Compound  Symmetry  Case  Theory  Mean nearest-neighbor separation [angstrom]  Vertical distance between the film's topmost and bottommost nuclei [angstrom]  Shortest nearest-neighbor distance [angstrom]
Ga$_2$AlAs$_3$(010) slab  Cm  slab thickness = 6.0 Å  PBEsol  2.455  4.506  2.442